Calculated properties

HSE06 ΔSCF on r2SCAN+rVV10 geometries gives an N atom (in a molecule with no bond to the surface; bonded to 2 C and Si; one of 3 alike) of intact adsorbed SiH(NMe2)3 on α-cristobalite SiO2(101) with 2.4 OSiMe3 and 2.4 OH per nm² (coverage 0.61 per nm²) (remark: not checked against measurements; one of several forms of this termination) a N 1s core-level shift relative to N bonded to 2 C and Si in gas-phase SiH(NMe2)3 of -0.31 eV.
r2SCAN ΔSCF on HSE06 geometries gives an O atom (bonded to 2 Si at 1.69 to 1.71 Å and 1 Hf at 2.40 Å; 3.3 Å from the defect's centre; 1.5 Å into the amorphous SiO2 from the interface) at interstitial O (charge -2; 1.4 Å into the amorphous SiO2 from the interface) in a stack of a-HfO<sub>2</sub>-coated a-SiO<sub>2</sub> (remark: atoms' shifts narrowly missed their lab check; one small model of the interface; includes a wider rearrangement of the stack) an O 1s core-level shift relative to the same atom in the defect-free structure of -0.36 eV.
r2SCAN ΔSCF on r2SCAN+rVV10 geometries predicts that a C atom (bonded to 3 H and C; 3.2 Å above the adsorbate-free surface's top heavy atom; one of 5 alike) of intact adsorbed W(NtBu)2(NMe2)2 on bare C54-TiSi2(001) (coverage 0.64 per nm²) (remark: not checked against measurements; the thin slab distorts; the surface is metastable, as it has a lower form; partly dissociated, with a bond stretched by over 18%; a bond of the surface opens) has a core-level C 1s binding-energy shift (relative to C bonded to 3 H and C in gaseous W(NtBu)2(NMe2)2, after adding the adsorbate-free surface's work function) of -1.65 eV, an initial-state part of the C 1s shift (relative to C bonded to 3 H and C in gaseous W(NtBu)2(NMe2)2, after adding the adsorbate-free surface's work function) of 0.13 eV and a final-state (screening) part of the C 1s shift (relative to C bonded to 3 H and C in gaseous W(NtBu)2(NMe2)2, after adding the adsorbate-free surface's work function) of -1.78 eV.
r2SCAN meta-GGA gives an O atom (bonded to 1 In, 1 Ga and 1 Zn; 2.38 Å from the defect) at an O vacancy with one H 2.5 Å away (charge -1; as H on metal; the missing O was bonded to 2 In, 1 Ga and 1 Zn; the metals nearest to the vacant site are In at 1.6 Å, Ga at 1.7 Å, Zn at 2.3 Å, In at 2.6 Å and In at 3.5 Å) in amorphous indium gallium zinc oxide with an atomic ratio of In:Ga:Zn = 2:3:1 (remark: not checked against measurements; a learned potential made the glass; metals trap two of the electrons, and in HSE06 such forms are almost never as stable as charge +1; without the cell's charged background, about 0.2 eV higher per unit of positive charge; with the core hole its sign may differ) an initial-state oxygen 1s core-electron binding energy minus its mean value in the film without defects of -0.53 eV and a change in the atom's initial-state O 1s binding energy on introducing the defect of -0.07 eV.
transition-state theory on r2SCAN+rVV10 predicts that the reaction Cl* + H* → HCl (ligand's removal by adsorbed hydrogen; following HCl → Cl* + H*) on pristine Co(0001) surface (in-plane supercell area 0.84 nm²) (remark: not checked against measurements; the products lie above the transition state) has a log10(k/s⁻¹) at 100 °C of -12.7, a log10(k/s⁻¹) at 200 °C of -6.8, a log10(k/s⁻¹) at 300 °C of -3.0 and a log10(k/s⁻¹) at 400 °C of -0.3.
DD-PBE0 on HSE06 geometries predicts that Al on B's site next to C on B's site in h-BN (P63/mmc) (at the measured lattice, charge 0, spin 1/2, about C1 symmetry, nucleus: B with 3 N at 1.42 to 1.48 Å, 2.49 Å from the atom with the most spin) has an isotropic component of the boron-11 hyperfine interaction of 6.17 MHz, a ¹¹B anisotropic hyperfine constant b (A∥ = a + 2b) of 3.49 MHz, a boron-11 quadrupole coupling constant (QCC) of 3.36 MHz and a Voronoi spin population of the atom of 0.056 electrons.
BEEF-vdW on rescaled rev-vdW-DF2 geometries predicts that W in place of one Al atom in the top plane of the Al-terminated NiAl(100) surface (remark: the same calculation in rev-vdW-DF2 missed its lab check on pure metals) has an impurity segregation energy, E(this site) − E(same site type 5.7 Å deep) of 0.10 eV.
optB88-vdW on rev-vdW-DF2 geometries gives an ordered monolayer of the thiol C6H6S (R-SH → RS* + H*, R = phenyl, H* on a surface anion) on clean MgO(100) (areal density 3.79 nm⁻², 2-molecule supercell) (remark: this kind of calculation missed its lab check; such changes were mostly too negative; protons moved, so the layer isn't quite the equation's product) a coating-induced vacuum level shift without band bending of 0.76 eV.
optB88-vdW//rev-vdW-DF2 predicts that MoOCl<sub>3</sub>* → MoOCl<sub>2</sub>* + Cl* on Mo(110) precovered with 10.7 H/nm² (slab cell with a surface area of 1.12 nm²) (remark: the same calculation in rev-vdW-DF2 missed its lab check on clean surfaces' barriers; it may split as it lands; the barrier may be too low, as DFT didn't follow the whole path) has an intrinsic activation energy of the surface step, from the adsorbed reactant of 0.24 eV.
r2SCAN meta-GGA predicts that Nb at the coincidence interface of Ru(0001) with Ti-terminated TiN(111) (one solute atom per 1.01 nm², matched at 16:13 surface cells, rotated by 13.9°, TiN strained by 0.3% and 0.3%) (remark: not checked against measurements; an idealized interface, with no sites tried inside the TiN; the conductor would break within itself first) has a surface segregation energy, substitutional solute in bulk Ru to the Ru fracture surface, negative if bound of -0.58 eV.
DFT-LDA predicts that rock salt AlN with Be on 16.7% of the cation sites and Zr on 16.7% of the cation sites (stress-free, one quasi-random Al32Be8Zr8N48 cell) (remark: not checked against measurements) has a lattice parameter a of 4.125 Å.
r2SCAN+rVV10 gives a free-standing (001) film of 6 cation layers cut from monoclinic (P21/c) HfO2 (2×1 cell, bare, doped with 1 Y for Hf and 1 interstitial H per 53 Å² cell, dopants in the second cation layer) (remark: not checked against measurements; includes a move of the H to the surface) a mean change on doping in the bond vectors of cation layer 1, counted from the face near the dopants of 0.18 Å, a mean change on doping in the bond vectors of cation layer 2, counted from the face near the dopants of 0.12 Å, a mean change on doping in the bond vectors of cation layer 3, counted from the face near the dopants of 0.05 Å, a mean change on doping in the bond vectors of cation layer 4, counted from the face near the dopants of 0.01 Å, a mean change on doping in the bond vectors of cation layer 5, counted from the face near the dopants of 0.00 Å and a mean change on doping in the bond vectors of cation layer 6, counted from the face near the dopants of 0.00 Å.
PBE0-D3(BJ)/SMD//B3LYP-D4 predicts that the aqueous cleavage of the Si-O bond of SiF3-OSiH3 (a cluster model of SiO2) by acid hydrolysis with H3O⁺ (no further explicit waters, etchant at 1 mol/L, associative path) (remark: this method missed its lab check; with so few waters the separated reactants lie too high, so the etchant seems too reactive) has a Gibbs free energy of the first transition state (Si-O bond formation and H transfer) relative to the separated reactants at 25 °C of 110.7 kJ/mol, a ΔG(INT) vs. separated reactants (adduct, 25 °C) of 70.5 kJ/mol, a Gibbs free energy ΔG at 25 °C of the second transition state, in which the Si–O bond breaks and H is transferred, referenced to infinitely separated reactants of 109.9 kJ/mol and a relative free energy of the product complex (PC) at 25 °C, with the sum of the isolated reactants set to zero of 47.8 kJ/mol.
PBEsol on HSE06 geometries gives Al on Hf's site next to W on Hf's site in monoclinic HfO2 (P21/c) (charge 0, spin 1/2, about C1 symmetry, nucleus: O with 1 W at 1.93 Å and 2 Hf at 2.16 Å, 1.93 Å from the atom with the most spin) an a<sub>iso</sub>(¹⁷O) of 3.38 MHz, a ¹⁷O anisotropic hfi parameter (A∥ − a)/2 of -5.32 MHz and a Voronoi spin population of the atom of 0.037 electrons.
PBEsol on r2SCAN geometries gives a single interstitial Be atom in a-Ti<sub>35</sub>Al<sub>15</sub>N<sub>50</sub> (relaxed from the largest voids, site-averaged) (remark: not checked against measurements; a learned potential made the glass; the glass settled further at some sites) a solution energy relative to bulk Be of -0.24 eV.
PBEsol on r2SCAN geometries gives vacancy-mediated yttrium diffusion in platinum dialuminide (Fm-3m) (at an Al lattice site with a paired Al vacancy, rich limits bounded by the pure elements or by spontaneously forming vacancies, no competing compounds included) (remark: the same calculation in r2SCAN missed its lab check; may not be converged with the cell's size; diffusion in real samples may be far faster) a Pt-rich activation energy for diffusion via equilibrium vacancies of 1.58 eV and an Al-rich activation energy for diffusion via equilibrium vacancies of 2.88 eV.
DD-PBE0 on HSE06 geometries predicts that nickel on the lanthanum site in hexagonal lanthanum oxide (P-3m1) (charge -1, spin 1, about C3v symmetry, nucleus: La with 7 O at 2.35 to 2.82 Å, 5.38 Å from the atom with the most spin) (remark: hardly checked against measurements for such a metal; the isotropic part lacks core polarization) has a ¹³⁹La Fermi contact hyperfine coupling of 1.00 MHz and a lanthanum-139 axial hyperfine parameter b (with A∥ = a + 2b) of 0.39 MHz.
r2SCAN ΔSCF gives Ti on Hf's site next to Y on Hf's site in HfZrO4 (Pc) (polar orthorhombic phase, Hf and Zr in alternate (001) planes, charge -1, atom: O with 1 Ti at 1.82 Å, 1 Zr at 2.24 Å and 1 Y at 2.34 Å, 1.8 Å from the defect) (remark: such values missed their lab check) an O 1s core-level shift relative to the same site in the perfect crystal of -0.18 eV, an O 1s XPS chemical shift vs. the mean of all oxygen sites in the defect-free crystal of -0.40 eV, an initial-state contribution to the O 1s core-level shift relative to the same site in the perfect crystal of 0.16 eV and a final-state contribution to the O 1s core-level shift relative to the same site in the perfect crystal of -0.34 eV.
r2SCAN-D4//ωB97X-D3(BJ) gives the gas-phase ligand exchange Mo((CH3)3CN)2(N(CH3)2)2 + AlH(CH3)2 → MoH((CH3)3CN)2(N(CH3)2) + Al(N(CH3)2)(CH3)2 (remark: not checked against measurements) a ΔH<sub>r</sub>(T = 298 K) of -36.8 kJ/mol.
r2SCAN meta-GGA predicts that an O atom (bonded to 1 Ga and 3 Zn; 2.88 Å from the defect) at an O vacancy holding two H (charge 0; as two H on metals; the missing O was bonded to 1 Ga and 3 Zn; nearest metals Ga at 1.8 Å, Zn at 2.0 Å, Zn at 2.7 Å, Zn at 2.8 Å and Zn at 3.1 Å) in amorphous Ga-Zn-O with Ga:Zn = 1:5 (remark: such values missed their lab check; a learned potential made the glass) has a ¹⁷O quadrupolar coupling constant C_Q of -1.59 MHz and an EFG asymmetry parameter η of 0.41.
r2SCAN meta-GGA gives Mg migration by the vacancy mechanism in HfB2 (P6/mmm) (on Hf's site, paired with a vacancy of Hf) (remark: this method missed its lab check; may not be converged with the cell's size) an extrinsic diffusion activation energy (fixed vacancy concentration) of 6.17 eV.
r2SCAN+rVV10 predicts that the reaction Si(SiH3)4(g) → Si(SiH3)3* + SiH3* (dissociative adsorption; Si(SiH3)3 goes to the Si adatom and SiH3 to the Si rest atom) at an adatom and the nearest rest atom (bare Si and bare Si) on clean silicon (111) surface with a 2×2 array of adatoms (in-plane supercell area 1.54 nm²) has a product Si-Si bond distance (shorter of the two bonds formed) of 2.34 Å and a Si–Si interatomic distance in the product geometry, longer of the two new bonds of 2.35 Å.
ωB97M-V//ωB97X-D3(BJ) predicts that the gas-phase dissociative ionization e⁻ + Y(NMe2)3 → Y(NMe2)2 + NMe2⁺ (rearranged) + 2 e⁻ (remark: not checked against measurements) has a reaction threshold energy from thermochemistry at 0 K of 9.33 eV.
r2SCAN with semicore states predicts that a Zn atom (bonded to 4 O at 1.93 to 2.03 Å) in amorphous In-Zn oxide (In:Zn = 1:2) (defect-free, quenched sample 6) (remark: such values missed their lab check; a learned potential made the glass) has a ⁶⁷Zn C_Q of 18.1 MHz.
r2SCAN meta-GGA gives an O atom (bonded to 1 In, 1 Ga and 1 Zn; 2.82 Å from the defect) at an O vacancy (charge 0; the missing O was bonded to 1 In, 1 Ga and 1 Zn; nearest metals In at 1.3 Å, Ga at 1.7 Å, Zn at 3.2 Å, In at 3.4 Å and Zn at 3.5 Å) in amorphous In-Ga-Zn oxide (In:Ga:Zn = 1:2:1) (remark: such values missed their lab check; a learned potential made the glass; includes a lasting rearrangement of the glass) a ¹⁷O quadrupolar coupling constant C_Q of 5.79 MHz and an EFG asymmetry parameter η of 0.34.
LAK on r2SCAN geometries gives an In atom (neighbours O at 2.15, 2.18, 2.20 and 2.33 Å; H at 1.74 Å; nearest metal Zn at 3.33 Å; 1.74 Å from the defect) at interstitial H (charge -1; as H on metal; nearest metals In at 1.7 Å, Zn at 2.2 Å, Ga at 3.0 Å, In at 3.1 Å and In at 3.5 Å) in amorphous indium gallium zinc oxide with an atomic ratio of In:Ga:Zn = 10:1:1 (remark: such values missed their lab check, which had only other elements; a learned potential made the glass; usually not the lowest form at this charge; includes a lasting rearrangement of the glass) a C_Q (e²qQ/h) of ¹¹⁵In of -305 MHz and an EFG asymmetry parameter η of 0.35.
B3LYP-D4/C-PCM with no outer waters predicts that aqueous [Zn(CH2N5)(OH)(H2O)3] (distorted trigonal bipyramidal, singlet, ligand bound by 1 ring N; ligand, in any protonation state: 5-aminotetrazolate) has a zinc–ring nitrogen bond length of 2.037 Å, a length of the Zn–O(H) bond of 1.910 Å, a min. Zn–water bond length of 2.111 Å and a d<sub>max</sub>(Zn–OH2) of 2.258 Å.
LAK on r2SCAN geometries predicts that an O atom (bonded to 3 Ga at 1.85 to 1.95 Å) in amorphous In-Ga-O with In:Ga = 1:2 (defect-free, melt-quenched sample 3) (remark: such values missed their lab check; a learned potential made the glass) has a ¹⁷O quadrupolar coupling constant C_Q of 5.61 MHz.
ωB97X-D3(BJ) predicts that the gas-phase ligand-exchange reaction GeH<sub>2</sub>Cl<sub>2</sub> + BH<sub>3</sub> → GeH<sub>3</sub>Cl + BH<sub>2</sub>Cl has a ΔS<sub>rxn</sub> at 298 K and 1 bar of 9.6 J/(mol K) and a zero-point energy correction to the reaction enthalpy of 2.1 kJ/mol.
r2SCAN+rVV10 predicts that ZnO (wurtzite), Ca content 25% of cation sites ((0001) film, equibiaxial strain +3%, one SQS realization (Zn<sub>36</sub>Ca<sub>12</sub>O<sub>48</sub>), lowest unconstrained path found for polarization switching in 48 f.u.) has a transition-state volume per cation of 25.76 Å^3, a c/a ratio at the transition state of 1.422 and a computed bandgap energy (at the transition state) of 1.90 eV.
PBE0-D3(BJ)//ωB97X-D3(BJ) gives the gas-phase ligand-exchange reaction Sn(C<sub>2</sub>H<sub>5</sub>)(CH<sub>3</sub>)<sub>3</sub> + Zn(C<sub>2</sub>H<sub>5</sub>)<sub>2</sub> → Sn(C<sub>2</sub>H<sub>5</sub>)<sub>2</sub>(CH<sub>3</sub>)<sub>2</sub> + Zn(C<sub>2</sub>H<sub>5</sub>)(CH<sub>3</sub>) (remark: not checked against measurements) an enthalpy of the singlet transition state relative to the separated reactants at 298 K of 122.6 kJ/mol.
optB86b-vdW on r2SCAN geometries gives hafnium on the tungsten site in ditungsten nitride (I4<sub>1</sub>/amd) (remark: not checked against measurements; the host's order may not be its lowest) a heat of solution of hafnium (references: bulk Hf and bulk W) of -2.21 eV.